Computed values

crystal & symmetry & theory & result \\
\hline
La$_2$Pd$_2$Pt$_5$Sb & #127 & r2SCAN meta-GGA & electrons per atom (filled shells, La 5d) 2.1; band centre from the Fermi level (filled shells, La 5d) -3.64 eV; electrons per atom (filled shells, La 4f) 0.3; band centre from the Fermi level (filled shells, La 4f) -2.65 eV; electrons per atom (filled shells, Pd 4d) 9.2; band centre from the Fermi level (filled shells, Pd 4d) -3.52 eV \\
CoGe$_8$Y$_4$ & #25 & r2SCAN meta-GGA & electrons per atom (filled shells, Ge 4p) 2.8; band centre from the Fermi level (filled shells, Ge 4p) -2.75 eV \\
Rh$_6$ScTi$_5$ & #65 & r2SCAN meta-GGA & electrons per atom (filled shells, Sc 3d) 1.8; band centre from the Fermi level (filled shells, Sc 3d) -2.64 eV; electrons per atom (filled shells, Ti 3d) 2.7; band centre from the Fermi level (filled shells, Ti 3d) -2.62 eV; electrons per atom (filled shells, Rh 4d) 8.3; band centre from the Fermi level (filled shells, Rh 4d) -3.35 eV \\
La3SbN2 & Pmmn & r2SCAN meta-GGA & electrons per atom (filled shells, La 5d) 1.6; band centre from the valence band top (filled shells, La 5d) -2.42 eV; electrons per atom (filled shells, La 4f) 0.2; band centre from the valence band top (filled shells, La 4f) -1.83 eV; electrons per atom (filled shells, Sb 5s) 1.6; band centre from the valence band top (filled shells, Sb 5s) -8.54 eV \\
IrMgSc$_2$ & #123 & r2SCAN meta-GGA & electrons per atom (filled shells, Sc 3d) 1.9; band centre from the Fermi level (filled shells, Sc 3d) -2.22 eV; electrons per atom (filled shells, Ir 5d) 8.1; band centre from the Fermi level (filled shells, Ir 5d) -3.23 eV \\
C$_{10}$H$_{12}$CoN$_2$O$_6$S & #15 & r2SCAN+rVV10 & electrons per atom (filled shells, C 2p) 2.6; band centre from the valence band top (filled shells, C 2p) -5.61 eV; electrons per atom (filled shells, O 2p) 5.0; band centre from the valence band top (filled shells, O 2p) -4.66 eV; electrons per atom (filled shells, S 3p) 1.2; band centre from the valence band top (filled shells, S 3p) -7.46 eV \\
Br$_2$Eu$_7$H$_{12}$ & #174 & r2SCAN meta-GGA & electrons per atom (filled shells, Br 4p) 5.2; band centre from the valence band top (filled shells, Br 4p) -5.84 eV \\
Ga$_4$O$_9$Sb$_2$ & #55 & r2SCAN meta-GGA & electrons per atom (filled shells, Sb 5p) 1.5; band centre from the valence band top (filled shells, Sb 5p) -3.36 eV; electrons per atom (filled shells, O 2p) 5.0; band centre from the valence band top (filled shells, O 2p) -2.94 eV \\